Relaxed structures from a DFT study of Cu on Zn's site in MgZnO2 (Pmc21)

They can include metastable forms and reference structures, such as a clean host or a free molecule. Learned potentials proposed many of the starting structures, and made any amorphous part.

A periodic cell (CuMg40O80Zn39, atomic moments summing to 1 μB), relaxed in r2SCAN with forces of up to 0.13 eV/Å left:
160
Lattice="13.0582 0 0 6.5291 5.614 -10.3053 6.5291 11.228 5.1527" pbc="T T T"
Mg 6.534 4.619 -7.747
Mg 9.785 4.667 -7.715
Mg 13.051 4.658 -7.727
Mg 16.32 4.653 -7.731
Cu 8.103 7.481 -7.715
Zn 11.403 7.479 -7.707
Zn 14.685 7.481 -7.727
Zn 17.955 7.48 -7.744
Mg 9.817 10.284 -7.735
Mg 13.069 10.269 -7.727
Mg 16.335 10.268 -7.727
Mg 19.609 10.271 -7.731
O 6.54 6.494 -7.163
O 9.78 6.53 -7.092
O 13.053 6.532 -7.125
O 16.329 6.529 -7.13
O 11.439 9.368 -7.135
O 14.702 9.363 -7.137
O 17.973 9.356 -7.145
O 21.256 9.39 -7.149
O 13.063 12.143 -7.126
O 16.327 12.14 -7.123
O 19.586 12.145 -7.126
O 22.86 12.156 -7.128
Zn 4.892 3.742 -5.152
Zn 14.684 3.747 -5.152
Zn 11.418 3.751 -5.151
Mg 6.54 6.56 -5.165
Mg 13.052 6.569 -5.152
Mg 16.32 6.565 -5.155
Zn 8.178 9.362 -5.163
Zn 17.961 9.358 -5.151
Mg 13.058 12.182 -5.154
Mg 19.589 12.183 -5.153
Mg 22.852 12.183 -5.156
Zn 14.686 14.966 -5.151
Zn 21.21 14.972 -5.151
Zn 24.472 14.966 -5.158
Zn 8.161 3.741 -5.15
Mg 9.793 6.572 -5.136
Zn 11.425 9.361 -5.144
Zn 14.69 9.359 -5.146
Mg 16.325 12.182 -5.149
Zn 17.941 14.977 -5.143
O 6.526 4.693 -4.554
O 8.155 7.48 -4.566
O 11.427 7.48 -4.557
O 14.689 7.473 -4.571
O 17.963 7.466 -4.587
O 19.596 10.307 -4.554
O 11.426 13.087 -4.561
O 14.691 13.084 -4.561
O 17.956 13.09 -4.561
O 21.221 13.089 -4.562
O 13.048 15.914 -4.56
O 22.846 15.922 -4.55
O 9.786 4.695 -4.54
O 13.054 4.697 -4.547
O 16.32 4.694 -4.55
O 9.8 10.316 -4.54
O 13.06 10.311 -4.544
O 16.328 10.306 -4.55
O 16.307 15.928 -4.537
O 19.58 15.922 -4.546
Zn 4.893 1.866 -2.561
Zn 8.16 1.866 -2.567
Zn 11.426 1.869 -2.575
Zn 14.687 1.871 -2.567
Mg 6.527 4.657 -2.579
Mg 9.79 4.658 -2.57
Mg 13.056 4.66 -2.574
Mg 16.321 4.659 -2.575
Zn 8.152 7.49 -2.577
Zn 11.419 7.49 -2.571
Zn 14.683 7.486 -2.581
Zn 17.955 7.481 -2.591
Mg 9.792 10.272 -2.571
Mg 13.057 10.269 -2.572
Mg 16.326 10.267 -2.576
Mg 19.592 10.27 -2.579
Zn 11.427 13.086 -2.57
Zn 14.699 13.081 -2.569
Zn 17.959 13.097 -2.569
Zn 21.221 13.095 -2.57
O 4.896 3.752 -1.988
O 8.158 3.751 -1.987
O 11.424 3.752 -1.989
O 14.689 3.755 -1.986
O 6.525 6.53 -1.976
O 9.786 6.534 -1.974
O 13.052 6.535 -1.975
O 16.32 6.537 -1.984
O 8.162 9.368 -1.98
O 11.425 9.37 -1.979
O 14.692 9.366 -1.987
O 17.96 9.361 -1.994
O 9.793 12.144 -1.966
O 13.06 12.141 -1.967
O 16.331 12.136 -1.969
O 19.59 12.142 -1.971
O 11.423 14.973 -1.99
O 14.692 14.963 -1.986
O 17.949 14.98 -1.987
O 21.215 14.981 -1.989
Mg 13.036 0.945 -0.006
Mg 3.237 0.965 0.03
Mg 6.51 0.955 0.01
Mg 9.777 0.951 -0.002
Zn 4.9 3.748 0.003
Zn 8.165 3.747 0.003
Zn 11.431 3.747 -0.002
Zn 14.69 3.752 0.006
Mg 6.53 6.568 -0.004
Mg 9.794 6.568 0.001
Mg 13.056 6.573 -0.002
Mg 16.324 6.574 -0.009
Zn 8.168 9.359 0.009
Zn 11.426 9.361 0.011
Zn 14.694 9.359 0.005
Zn 17.962 9.359 -0.001
Mg 9.791 12.184 0.006
Mg 13.056 12.182 0.006
Mg 16.324 12.183 0.004
Mg 19.587 12.183 0.002
O 1.58 1.874 0.601
O 4.879 1.866 0.603
O 8.149 1.861 0.589
O 11.41 1.859 0.58
O 3.268 4.703 0.597
O 6.533 4.697 0.605
O 9.799 4.695 0.605
O 13.057 4.702 0.603
O 8.162 7.473 0.588
O 11.425 7.477 0.59
O 14.691 7.475 0.585
O 17.957 7.475 0.583
O 9.796 10.315 0.616
O 13.061 10.309 0.61
O 16.328 10.309 0.602
O 19.591 10.31 0.605
O 11.424 13.088 0.598
O 14.689 13.086 0.594
O 17.955 13.093 0.588
O 21.218 13.092 0.593
Zn 4.905 7.484 2.574
Zn 8.167 7.48 2.578
Zn 11.427 7.485 2.581
Zn 14.69 7.48 2.577
Mg 6.529 10.268 2.577
Mg 9.791 10.279 2.589
Mg 13.055 10.271 2.583
Mg 16.32 10.269 2.574
O 8.162 9.362 3.165
O 11.422 9.367 3.171
O 14.688 9.364 3.164
O 17.953 9.366 3.16
O 13.055 12.144 3.188
O 16.323 12.142 3.179
O 19.584 12.14 3.177
O 9.785 12.151 3.204

A periodic cell (CuMg40O80Zn39, charge -1), relaxed in r2SCAN:
160
Lattice="13.0582 0 0 6.5291 5.614 -10.3053 6.5291 11.228 5.1527" pbc="T T T"
Mg 6.531 4.662 -7.733
Mg 9.79 4.662 -7.734
Mg 13.056 4.657 -7.723
Mg 16.324 4.656 -7.722
Zn 11.443 7.5 -7.742
Zn 14.69 7.488 -7.733
Zn 17.931 7.501 -7.739
Mg 9.776 10.23 -7.735
Mg 19.603 10.231 -7.734
Mg 13.06 10.277 -7.727
Mg 16.319 10.279 -7.727
Cu 8.16 7.216 -7.628
O 6.386 6.486 -7.107
O 9.932 6.486 -7.108
O 13.08 6.529 -7.129
O 16.298 6.527 -7.127
O 11.441 9.379 -7.136
O 14.69 9.372 -7.139
O 17.938 9.38 -7.136
O 21.219 9.396 -7.128
O 13.059 12.148 -7.122
O 16.319 12.149 -7.121
O 19.582 12.127 -7.128
O 22.858 12.127 -7.128
Zn 4.909 3.752 -5.159
Zn 8.164 3.756 -5.156
Zn 11.415 3.751 -5.158
Mg 6.536 6.585 -5.174
Mg 9.785 6.585 -5.174
Mg 13.052 6.572 -5.161
Mg 16.326 6.571 -5.159
Zn 8.159 9.327 -5.199
Mg 9.789 12.156 -5.156
Mg 19.593 12.156 -5.156
Zn 14.689 3.744 -5.136
Zn 11.414 9.357 -5.149
Zn 14.687 9.356 -5.147
Zn 17.96 9.356 -5.149
Mg 13.056 12.178 -5.149
Mg 16.325 12.178 -5.148
Zn 14.688 14.974 -5.139
Zn 17.96 14.959 -5.142
Zn 21.218 14.957 -5.145
Zn 24.475 14.96 -5.143
O 13.051 4.699 -4.552
O 16.33 4.698 -4.553
O 11.427 7.478 -4.552
O 14.689 7.474 -4.564
O 17.951 7.477 -4.552
O 11.418 13.071 -4.562
O 14.69 13.081 -4.561
O 17.964 13.071 -4.562
O 21.22 13.072 -4.559
O 13.046 15.906 -4.558
O 16.333 15.906 -4.559
O 6.534 4.704 -4.547
O 9.791 4.705 -4.546
O 8.16 7.468 -4.522
O 9.791 10.298 -4.527
O 13.057 10.308 -4.543
O 16.319 10.307 -4.543
O 19.586 10.297 -4.528
O 19.592 15.918 -4.547
O 22.845 15.918 -4.546
Zn 4.9 1.868 -2.564
Zn 8.164 1.872 -2.574
Zn 11.428 1.868 -2.562
Mg 6.53 4.666 -2.579
Mg 9.793 4.666 -2.579
Mg 13.059 4.659 -2.575
Mg 16.32 4.658 -2.575
Zn 8.158 7.486 -2.557
Zn 11.418 7.484 -2.573
Zn 14.686 7.477 -2.578
Zn 17.955 7.484 -2.573
Mg 9.788 10.266 -2.565
Mg 13.057 10.264 -2.573
Mg 16.325 10.264 -2.573
Mg 19.593 10.265 -2.567
Zn 11.424 13.08 -2.569
Zn 14.695 13.086 -2.568
Zn 17.968 13.081 -2.569
Zn 21.225 13.089 -2.564
Zn 14.693 1.871 -2.517
O 4.901 3.757 -1.997
O 8.162 3.756 -1.991
O 11.421 3.757 -1.994
O 14.689 3.769 -1.991
O 6.523 6.53 -1.956
O 9.794 6.53 -1.955
O 13.052 6.533 -1.971
O 16.321 6.533 -1.972
O 8.162 9.368 -1.959
O 11.425 9.367 -1.977
O 14.691 9.362 -1.986
O 17.957 9.367 -1.977
O 13.06 12.133 -1.968
O 16.328 12.134 -1.968
O 19.597 12.135 -1.95
O 11.424 14.958 -1.994
O 14.69 14.962 -1.989
O 17.957 14.959 -1.994
O 21.219 14.971 -1.979
O 9.792 12.135 -1.949
Mg 6.536 0.948 -0.004
Mg 9.79 0.948 -0.003
Mg 3.263 0.96 0.03
Mg 13.063 0.96 0.032
Zn 4.896 3.749 -0.003
Zn 8.164 3.749 0
Zn 11.431 3.748 -0.001
Zn 14.691 3.713 0.036
Mg 6.53 6.57 0.009
Mg 9.794 6.571 0.011
Mg 13.059 6.566 0.002
Mg 16.323 6.566 0.002
Zn 8.165 9.363 0.023
Zn 11.428 9.357 0.012
Zn 14.695 9.354 0.006
Zn 17.961 9.357 0.011
Mg 9.794 12.187 0.026
Mg 13.061 12.183 0.005
Mg 16.326 12.184 0.005
Mg 19.592 12.187 0.024
O 1.634 1.852 0.506
O 4.919 1.868 0.569
O 8.163 1.865 0.579
O 11.406 1.867 0.572
O 3.275 4.703 0.594
O 6.535 4.7 0.608
O 9.791 4.701 0.608
O 13.051 4.703 0.595
O 8.162 7.475 0.6
O 11.427 7.475 0.593
O 14.691 7.474 0.588
O 17.956 7.475 0.591
O 9.8 10.31 0.623
O 13.064 10.309 0.608
O 16.324 10.31 0.608
O 19.587 10.31 0.623
O 11.434 13.093 0.592
O 14.693 13.093 0.587
O 17.953 13.093 0.593
O 21.222 13.09 0.621
Zn 14.691 7.45 2.58
Zn 4.888 7.471 2.581
Zn 8.159 7.489 2.59
Zn 11.435 7.47 2.584
Mg 6.523 10.273 2.597
Mg 9.8 10.271 2.597
Mg 13.063 10.261 2.58
Mg 16.319 10.262 2.58
O 14.691 9.345 3.166
O 8.161 9.369 3.171
O 11.433 9.355 3.168
O 17.948 9.356 3.168
O 9.812 12.137 3.189
O 13.067 12.135 3.175
O 16.317 12.135 3.176
O 19.573 12.138 3.191

A periodic cell (CuMg40O80Zn39, charge -1), relaxed in r2SCAN:
160
Lattice="13.0582 0 0 6.5291 5.614 -10.3053 6.5291 11.228 5.1527" pbc="T T T"
Mg 9.799 4.618 -7.742
Mg 6.546 4.678 -7.727
Mg 13.058 4.658 -7.722
Mg 16.332 4.662 -7.721
Zn 11.415 7.488 -7.736
Zn 14.696 7.484 -7.731
Zn 18.001 7.477 -7.716
Mg 9.783 10.252 -7.741
Mg 13.055 10.27 -7.725
Mg 16.313 10.267 -7.729
Mg 19.565 10.268 -7.749
Cu 8.417 7.581 -7.632
O 9.924 6.418 -7.096
O 6.491 6.504 -7.123
O 13.074 6.533 -7.134
O 16.317 6.536 -7.133
O 11.432 9.375 -7.133
O 14.684 9.369 -7.137
O 17.935 9.376 -7.137
O 21.189 9.492 -7.11
O 13.054 12.144 -7.123
O 16.314 12.143 -7.125
O 22.857 12.141 -7.126
O 19.568 12.151 -7.129
Zn 11.419 3.748 -5.155
Zn 4.917 3.755 -5.159
Zn 8.167 3.752 -5.157
Mg 6.553 6.585 -5.194
Mg 9.787 6.567 -5.166
Mg 13.053 6.573 -5.165
Mg 16.335 6.576 -5.165
Zn 8.155 9.339 -5.169
Zn 17.962 9.356 -5.152
Mg 16.323 12.173 -5.152
Mg 19.59 12.163 -5.157
Mg 22.848 12.164 -5.154
Zn 14.697 3.75 -5.137
Zn 11.411 9.355 -5.147
Zn 14.686 9.355 -5.148
Mg 13.054 12.174 -5.15
Zn 14.686 14.969 -5.142
Zn 17.96 14.96 -5.145
Zn 21.22 14.961 -5.143
Zn 24.482 14.964 -5.136
O 13.054 4.701 -4.556
O 16.337 4.703 -4.556
O 11.425 7.476 -4.555
O 14.693 7.472 -4.569
O 17.965 7.476 -4.558
O 11.421 13.073 -4.559
O 14.69 13.075 -4.564
O 17.958 13.071 -4.564
O 21.219 13.075 -4.558
O 13.054 15.909 -4.555
O 16.329 15.904 -4.563
O 6.542 4.705 -4.545
O 9.794 4.691 -4.532
O 8.169 7.472 -4.522
O 9.791 10.305 -4.525
O 13.054 10.304 -4.542
O 16.32 10.304 -4.543
O 19.58 10.306 -4.522
O 19.59 15.917 -4.546
O 22.848 15.919 -4.545
Zn 4.9 1.87 -2.562
Zn 8.165 1.87 -2.569
Zn 11.431 1.866 -2.556
Mg 6.532 4.667 -2.579
Mg 9.793 4.66 -2.569
Mg 13.057 4.662 -2.579
Mg 16.327 4.664 -2.58
Zn 8.159 7.483 -2.555
Zn 11.415 7.484 -2.575
Zn 14.688 7.477 -2.583
Zn 17.964 7.483 -2.579
Mg 9.789 10.271 -2.562
Mg 13.056 10.261 -2.572
Mg 16.326 10.26 -2.572
Mg 19.593 10.265 -2.561
Zn 11.429 13.088 -2.566
Zn 14.691 13.076 -2.571
Zn 17.971 13.069 -2.571
Zn 21.227 13.094 -2.563
Zn 14.691 1.876 -2.518
O 4.902 3.759 -1.994
O 8.16 3.754 -1.987
O 11.424 3.756 -1.991
O 14.693 3.779 -2.002
O 6.526 6.529 -1.951
O 9.795 6.528 -1.954
O 13.053 6.538 -1.977
O 16.326 6.539 -1.977
O 8.163 9.367 -1.959
O 11.423 9.366 -1.978
O 14.691 9.361 -1.986
O 17.958 9.365 -1.975
O 13.059 12.129 -1.966
O 16.328 12.129 -1.967
O 17.97 14.941 -1.991
O 11.433 14.967 -1.995
O 14.692 14.951 -1.991
O 21.225 14.977 -1.98
O 9.796 12.141 -1.949
O 19.602 12.133 -1.948
Mg 6.537 0.948 0
Mg 3.263 0.961 0.029
Mg 9.798 0.953 0.008
Zn 4.895 3.746 0
Zn 8.163 3.748 0.002
Zn 11.432 3.744 0.002
Zn 14.698 3.733 0.017
Mg 6.528 6.568 0.012
Mg 9.793 6.569 0.011
Mg 13.058 6.578 -0.006
Mg 16.326 6.578 -0.004
Zn 8.164 9.363 0.024
Zn 11.426 9.36 0.01
Zn 14.696 9.358 0.005
Zn 17.963 9.36 0.013
Mg 9.796 12.191 0.026
Mg 13.062 12.183 0.007
Mg 16.327 12.183 0.007
Mg 19.595 12.188 0.026
Mg 13.075 0.97 0.052
O 1.646 1.875 0.503
O 4.919 1.865 0.573
O 8.164 1.865 0.581
O 11.414 1.87 0.585
O 3.279 4.717 0.59
O 6.533 4.698 0.611
O 9.792 4.7 0.606
O 13.052 4.715 0.584
O 8.16 7.475 0.598
O 11.424 7.479 0.59
O 14.691 7.478 0.587
O 17.958 7.479 0.595
O 9.799 10.313 0.621
O 13.063 10.308 0.608
O 16.325 10.309 0.612
O 19.589 10.313 0.627
O 11.436 13.095 0.593
O 14.695 13.089 0.591
O 17.956 13.089 0.598
O 21.223 13.095 0.62
Zn 4.89 7.481 2.584
Zn 8.153 7.485 2.587
Zn 11.417 7.483 2.58
Zn 14.687 7.458 2.579
Mg 6.525 10.279 2.603
Mg 9.796 10.276 2.596
Mg 13.062 10.264 2.581
Mg 16.32 10.265 2.586
O 14.69 9.35 3.168
O 8.161 9.364 3.168
O 11.428 9.364 3.167
O 17.951 9.362 3.173
O 9.81 12.14 3.187
O 13.066 12.136 3.178
O 16.32 12.138 3.184
O 19.578 12.142 3.202

A periodic cell (CuMg16O32Zn15, atomic moments summing to 1 μB), relaxed in r2SCAN with forces of up to 0.18 eV/Å left:
64
Lattice="-6.5291 5.614 5.1527 -6.5291 5.614 -5.1527 -6.5291 -5.614 5.1527" pbc="T T T"
Mg -6.521 4.629 -2.6
O -8.158 3.746 -1.998
O -4.89 3.74 -1.994
O -9.783 6.532 -1.989
Mg -9.823 0.974 0.01
Mg -6.543 0.957 -0.007
Mg -3.275 0.959 -0.015
Zn -8.154 3.749 -0.009
Zn -4.889 3.746 -0.003
Zn -11.432 3.765 -0.01
Mg -9.785 6.576 -0.017
Zn -11.42 9.36 -0.006
O -11.479 1.893 0.59
O -8.178 1.865 0.591
O -4.908 1.86 0.578
O -13.062 4.71 0.591
O -9.787 4.703 0.582
O -6.521 4.699 0.592
O -11.419 7.475 0.576
O -13.056 10.305 0.585
Mg -6.525 -0.955 2.561
Mg -3.258 -0.957 2.562
Mg -9.796 -0.947 2.584
Zn -14.673 1.86 2.56
Cu -11.432 1.855 2.552
Zn -8.175 1.868 2.586
Zn -4.893 1.865 2.568
Mg -13.036 4.647 2.562
Mg -16.305 4.655 2.582
Mg -9.763 4.666 2.553
Mg -6.51 4.659 2.564
Zn -14.689 7.474 2.582
Zn -11.419 7.472 2.569
O -13.042 0.879 3.137
O -11.378 3.762 3.129
O -8.157 -1.859 3.152
O -4.892 -1.855 3.154
O -9.797 0.921 3.221
O -6.531 0.919 3.169
O -14.67 3.743 3.159
O -4.882 3.749 3.157
O -8.141 3.755 3.151
O -16.33 6.532 3.186
O -13.053 6.523 3.174
O -9.778 6.533 3.164
Mg -6.554 -4.661 5.149
Zn -8.161 -1.865 5.145
Mg -13.041 0.954 5.124
Mg -6.531 0.966 5.144
Zn -11.413 3.744 5.119
Zn -8.164 3.746 5.141
Mg -9.792 0.963 5.173
Zn -14.689 3.753 5.15
O -8.178 -3.749 5.727
O -14.676 1.861 5.717
O -11.427 1.869 5.741
O -8.158 1.868 5.747
O -13.046 4.694 5.739
O -9.79 4.702 5.744
O -9.79 -0.914 5.763
O -16.324 4.711 5.759
Zn -14.678 1.871 7.712
Zn -11.432 1.872 7.729
O -13.057 0.913 8.331

A periodic cell (CuMg16O32Zn15, charge +1, net moment 2 μB), relaxed in HSE06 with forces of up to 0.13 eV/Å left:
64
Lattice="-6.5291 5.614 5.1527 -6.5291 5.614 -5.1527 -6.5291 -5.614 5.1527" pbc="T T T"
Mg -6.512 4.618 -2.597
O -4.899 3.739 -1.976
O -8.155 3.764 -1.993
O -9.767 6.528 -1.978
Mg -9.783 0.94 0.008
Mg -6.533 0.966 0.003
Mg -3.264 0.965 0.002
Zn -8.159 3.743 -0.005
Zn -4.898 3.73 0.013
Zn -11.427 3.786 0.004
Mg -9.792 6.575 0
Zn -11.427 9.339 -0.011
O -8.177 1.861 0.596
O -4.898 1.853 0.601
O -13.064 4.696 0.597
O -9.792 4.696 0.599
O -6.531 4.702 0.594
O -11.427 7.465 0.592
O -13.055 10.305 0.594
O -11.427 1.871 0.732
Mg -9.812 -1 2.557
Mg -6.53 -0.962 2.572
Mg -3.266 -0.961 2.573
Zn -14.699 1.887 2.566
Cu -11.422 1.917 2.623
Zn -8.155 1.885 2.566
Zn -4.899 1.86 2.583
Mg -13.082 4.685 2.563
Mg -9.777 4.683 2.565
Mg -6.528 4.653 2.576
Zn -14.703 7.49 2.576
Zn -11.428 7.474 2.58
O -12.952 0.932 3.131
O -9.899 0.925 3.13
O -11.432 3.742 3.123
O -8.168 -1.853 3.16
O -4.898 -1.873 3.184
O -6.558 0.912 3.176
O -8.173 3.749 3.164
O -4.9 3.743 3.159
O -14.684 3.75 3.164
O -16.34 6.536 3.192
O -13.072 6.538 3.179
O -9.784 6.538 3.178
Zn -8.168 -1.871 5.148
Mg -6.542 -4.674 5.162
Mg -9.803 0.95 5.167
Mg -13.051 0.952 5.169
Mg -6.534 0.962 5.153
Zn -14.692 3.741 5.153
Zn -8.164 3.742 5.154
Zn -11.428 3.769 5.163
O -8.149 -3.753 5.748
O -9.795 -0.913 5.749
O -14.677 1.854 5.731
O -11.426 1.875 5.71
O -8.178 1.855 5.731
O -16.329 4.691 5.748
O -13.058 4.698 5.744
O -9.799 4.698 5.745
Mg -9.8 -0.961 7.73
Zn -14.681 1.874 7.728
Zn -11.427 1.87 7.709
O -13.044 0.921 8.345

A periodic cell (CuMg16O32Zn15, net moment 1 μB), relaxed in HSE06 with forces of up to 0.17 eV/Å left:
64
Lattice="-6.5291 5.614 5.1527 -6.5291 5.614 -5.1527 -6.5291 -5.614 5.1527" pbc="T T T"
Mg -6.523 4.63 -2.599
O -4.892 3.745 -1.994
O -8.161 3.752 -1.996
O -9.788 6.53 -1.988
Mg -9.823 0.967 0.009
Mg -6.542 0.96 -0.003
Mg -3.273 0.955 -0.013
Zn -8.162 3.741 -0.007
Zn -4.897 3.742 -0.005
Zn -11.435 3.752 0
Mg -9.797 6.572 -0.014
Zn -11.425 9.355 -0.01
O -11.474 1.873 0.601
O -8.18 1.86 0.588
O -4.903 1.859 0.58
O -13.066 4.705 0.596
O -9.793 4.699 0.584
O -6.531 4.699 0.589
O -11.428 7.474 0.58
O -13.059 10.305 0.585
Mg -6.529 -0.953 2.567
Mg -3.268 -0.96 2.57
Mg -9.796 -0.946 2.576
Zn -14.692 1.871 2.561
Cu -11.477 1.872 2.574
Zn -8.181 1.865 2.58
Zn -4.899 1.867 2.568
Mg -16.318 4.656 2.576
Mg -13.045 4.662 2.569
Mg -9.775 4.669 2.558
Mg -6.524 4.654 2.566
Zn -14.7 7.481 2.579
Zn -11.427 7.477 2.57
O -13.036 0.895 3.13
O -11.396 3.778 3.146
O -8.162 -1.86 3.152
O -4.9 -1.861 3.163
O -9.806 0.917 3.2
O -6.534 0.92 3.168
O -4.892 3.749 3.156
O -14.678 3.75 3.157
O -8.155 3.751 3.154
O -16.335 6.531 3.183
O -13.065 6.535 3.174
O -9.788 6.539 3.164
Mg -6.551 -4.664 5.136
Zn -8.164 -1.865 5.142
Mg -13.058 0.952 5.129
Mg -6.536 0.961 5.143
Zn -8.166 3.742 5.141
Zn -14.692 3.751 5.149
Zn -11.421 3.751 5.133
Mg -9.797 0.957 5.16
O -8.173 -3.75 5.731
O -14.688 1.86 5.718
O -11.437 1.866 5.728
O -8.165 1.865 5.743
O -16.328 4.703 5.75
O -13.057 4.698 5.744
O -9.791 4.699 5.749
O -9.797 -0.919 5.755
Zn -14.689 1.874 7.711
Zn -11.433 1.874 7.72
O -13.062 0.916 8.315

A periodic cell (CuMg16O32Zn15, charge -1), relaxed in HSE06:
64
Lattice="-6.5291 5.614 5.1527 -6.5291 5.614 -5.1527 -6.5291 -5.614 5.1527" pbc="T T T"
Mg -9.79 4.667 -2.57
Mg -6.527 4.663 -2.583
O -8.163 3.743 -1.992
O -4.9 3.732 -1.992
O -9.814 6.543 -1.978
Mg -6.526 0.947 -0.016
Mg -3.27 0.947 -0.019
Mg -13.058 0.968 0.031
Mg -9.802 0.969 0.027
Zn -11.429 3.737 0.02
Zn -4.899 3.749 -0.004
Zn -8.157 3.751 -0.006
Mg -9.788 6.58 -0.008
Zn -11.428 9.364 -0.002
O -11.43 1.872 0.462
O -8.143 1.867 0.576
O -4.898 1.86 0.573
O -13.074 4.713 0.587
O -9.784 4.713 0.591
O -6.524 4.702 0.605
O -11.428 7.477 0.584
O -13.065 10.3 0.592
Mg -9.8 -0.958 2.572
Mg -6.537 -0.948 2.582
Cu -11.394 1.814 2.63
Zn -14.686 1.872 2.572
Zn -8.165 1.873 2.571
Zn -4.898 1.877 2.565
Mg -13.051 4.637 2.564
Mg -9.809 4.635 2.568
Mg -6.532 4.665 2.575
Zn -14.703 7.48 2.578
Zn -11.43 7.462 2.575
O -8.162 -1.876 3.159
O -4.899 -1.83 3.163
O -9.667 0.85 3.208
O -13.174 0.861 3.202
O -6.509 0.928 3.175
O -14.701 3.761 3.162
O -11.432 3.849 3.207
O -8.156 3.761 3.162
O -4.901 3.76 3.161
O -16.316 6.522 3.19
O -13.073 6.527 3.165
O -9.786 6.528 3.162
Zn -8.173 -1.863 5.146
Mg -13.045 0.97 5.129
Mg -9.808 0.968 5.135
Mg -6.54 0.967 5.145
Zn -14.684 3.744 5.148
Zn -11.429 3.726 5.139
Zn -8.174 3.746 5.149
O -8.186 -3.745 5.729
O -14.688 1.866 5.745
O -8.168 1.868 5.747
O -16.321 4.688 5.746
O -9.805 -0.913 5.763
O -11.427 1.859 5.797
O -13.068 4.702 5.766
O -9.791 4.702 5.767
Mg -9.797 -0.95 7.732
Zn -14.68 1.861 7.73
Zn -11.429 1.881 7.786
O -13.069 0.907 8.346

A periodic cell (CuMg16O32Zn15, charge +3), relaxed in HSE06:
64
Lattice="-6.5291 5.614 5.1527 -6.5291 5.614 -5.1527 -6.5291 -5.614 5.1527" pbc="T T T"
Mg -6.518 4.414 -2.753
Mg -9.784 4.669 -2.55
O -4.925 3.741 -1.968
O -8.147 3.779 -1.98
O -9.781 6.532 -1.964
Mg -9.739 0.888 -0.002
Mg -3.315 0.936 0.004
Mg -6.551 0.962 0.028
Zn -8.165 3.745 0.004
Zn -4.917 3.717 0.023
Zn -11.465 3.897 -0.004
Mg -13.06 6.582 0.048
Mg -9.794 6.58 0.005
Zn -11.416 9.311 -0.001
O -13.097 10.301 0.491
O -11.493 1.817 0.559
O -4.917 1.842 0.619
O -8.199 1.863 0.617
O -6.544 4.646 0.647
O -13.096 4.69 0.625
O -9.812 4.688 0.592
O -11.424 7.463 0.633
O -11.903 1.442 1.852
Zn -15.005 2.051 2.417
Mg -9.791 4.718 2.544
Mg -9.836 -0.999 2.571
Mg -6.569 -0.948 2.618
Zn -8.097 1.841 2.571
Zn -4.935 1.832 2.587
Mg -6.564 4.514 2.624
Mg -16.376 4.651 2.646
Mg -13.125 4.673 2.584
Zn -11.45 7.449 2.608
Zn -14.677 7.484 2.635
O -8.195 -1.851 3.192
O -4.909 -1.86 3.188
O -6.539 0.906 3.232
Cu -10.926 2.132 3.2
O -14.717 3.743 3.197
O -8.258 3.699 3.178
O -4.913 3.698 3.195
O -11.472 3.818 3.226
O -16.345 6.543 3.189
O -13.076 6.521 3.217
O -9.811 6.531 3.204
O -9.737 0.828 3.318
Mg -6.648 -4.727 4.953
Zn -8.185 -1.861 5.153
Zn -14.705 3.734 5.184
Zn -8.241 3.7 5.158
Mg -9.715 0.847 5.333
Zn -11.476 3.866 5.291
O -11.367 1.89 5.595
O -8.166 -3.784 5.697
O -9.811 -1.002 5.843
O -14.711 1.869 5.76
O -8.15 1.863 5.816
O -16.349 4.678 5.766
O -13.115 4.71 5.807
O -9.807 4.698 5.793
Mg -13.051 0.942 5.853
Zn -14.813 1.935 7.748
Zn -11.338 1.936 7.736
O -13.043 0.914 8.079

A periodic cell (CuMg16O32Zn15, charge +3), relaxed in HSE06 with forces of up to 0.24 eV/Å left:
64
Lattice="-6.5291 5.614 5.1527 -6.5291 5.614 -5.1527 -6.5291 -5.614 5.1527" pbc="T T T"
Mg -6.529 4.346 -2.762
Mg -9.774 4.674 -2.554
O -4.912 3.737 -1.978
O -8.16 3.77 -1.967
O -9.787 6.529 -1.952
Mg -9.682 0.879 -0.014
Mg -3.314 0.942 0.002
Mg -6.546 0.983 0.042
Zn -8.156 3.749 0.014
Zn -4.897 3.718 0.009
Zn -11.434 4.01 -0.038
Mg -9.779 6.591 0.016
Zn -11.407 9.301 -0.005
Mg -13.061 6.593 0.051
O -11.578 1.781 0.536
O -13.095 10.263 0.49
O -4.906 1.848 0.623
O -8.193 1.876 0.632
O -6.524 4.649 0.621
O -13.079 4.689 0.634
O -9.789 4.704 0.612
O -11.416 7.454 0.639
O -11.985 1.46 1.74
Zn -15.033 2.062 2.422
Mg -9.812 -0.994 2.59
Mg -6.572 -0.937 2.624
Zn -8.149 1.825 2.608
Zn -4.944 1.829 2.593
Mg -6.548 4.487 2.59
Mg -16.371 4.657 2.639
Mg -13.103 4.69 2.607
Mg -9.806 4.688 2.58
Zn -11.435 7.437 2.616
Zn -14.689 7.481 2.637
O -8.175 -1.87 3.198
O -4.904 -1.86 3.184
O -6.538 0.91 3.241
O -8.231 3.707 3.173
O -4.896 3.697 3.193
O -14.711 3.752 3.194
O -16.361 6.548 3.197
O -13.084 6.546 3.228
O -9.792 6.528 3.205
O -9.723 0.807 3.324
O -11.474 3.874 3.27
Cu -11.046 2.089 3.377
Mg -6.723 -4.802 4.905
Zn -8.25 3.68 5.14
Zn -8.169 -1.869 5.154
Zn -14.695 3.745 5.181
Mg -9.689 0.829 5.299
Zn -11.473 3.928 5.278
O -11.365 1.894 5.526
O -8.161 -3.79 5.707
O -14.695 1.88 5.746
O -9.794 -1.011 5.845
Mg -13.042 0.942 5.841
O -8.149 1.858 5.827
O -16.351 4.69 5.772
O -13.126 4.733 5.823
O -9.787 4.71 5.802
Zn -14.812 1.933 7.727
Zn -11.351 1.936 7.732
O -13.039 0.896 8.047
